Computed values

RPA@r2SCAN predicts that TaIr in Pm-3m has a formation energy from the elements of -0.28 eV/atom.
DFT (r2SCAN) predicts that Sb5Ga3N4As4 in R3m has a formation energy from the elements of 0.29 eV/atom.
DFT (LDA) gives Hf3WSi2C6 in P3m1 (remark: doubtful: it includes the strain energy of another functional's geometry) a formation energy from the elements of 0.09 eV/atom.
DFT (r2SCAN) gives Sc6AsN5 in P31m a formation energy from the elements of -1.79 eV/atom.
r2SCAN+rVV10 gives V2Mn3CoSn2 in R3m a formation energy from the elements of 0.05 eV/atom.
PBEsol+D3(BJ) gives RbNa2Li3P2 in R-3m a formation energy from the elements of -0.45 eV/atom.
PET-OMAD-S (machine-learned potential) predicts that NaCu2LaAs2 in P-3m1 has a formation energy from the elements of -0.66 eV/atom.
PET-OMat-S (machine-learned potential) gives Hf2RhCu3Al2 in P3m1 a formation energy from the elements of -0.48 eV/atom.
DFT (r2SCAN) predicts that Co5AlSi4 in P4/mmm has a formation energy from the elements of -0.45 eV/atom.
DFT (PBEsol) predicts that Cs5AuAsP in R-3m (R-3m order with 100% unlike pairs) has a formation energy from the elements of -0.38 eV/atom.
DFT (PBEsol) gives Ca2Au2Cd3 in C2/m a formation energy from the elements of -0.53 eV/atom.
hybrid DFT (HSE06) gives ordered Cd0.75Hg0.25Te in Pm-3m a formation energy from the elements of -0.30 eV/atom.